| Compound | System | Theory | Remark | NQCC C_Q for ¹⁷O [MHz] |
|---|---|---|---|---|
| a-InGaZnO4 | O atom (bonded to 2 In and 2 Zn; 3.80 Å from the defect) at an O vacancy holding one H (charge -1; as H on metal; the missing O was bonded to 3 In and 1 Zn; nearest metals Zn at 1.6 Å, In at 2.0 Å, In at 2.3 Å, In at 2.5 Å and Ga at 3.6 Å) | HSE06 on r2SCAN geometries | such values missed their lab check; a learned potential made the glass; metals trap two of the electrons, and in HSE06 such forms are almost never as stable as charge +1 | -1.47 |